[LAK] CSi2 (space group C2/m): calculated band-gap energy = 0.00 eV
[PBEsol] CoSnS3 (space group R3c), spin-polarized, FM (remark: doubtful): DOS within ~0.2 eV of EF = 0.327 states/eV per atom, spin polarization near EF = 7.67 %